Simulation summary

crystal	space group	case	method	formation energy [eV/atom]
NbMoSSe$_3$	Pmm2	-	rVV10	-0.8
Zr$_2$TaNbN$_4$	P2$_1$/m	2:2 superlattice	PBEsol	-1.6